r²SCAN, with a whole hole gives YCu3Cr4O12 in Im-3 (remark: may be 1 to 2 eV off in a magnet with no gap) an O K-edge first-peak energy with a full core hole of 531.72 eV, an O K-edge energy at the first inflection point (full core hole) of 529.4 eV and a position of the oxygen K-edge absorption maximum in the full core-hole (FCH) approximation of 543.6 eV.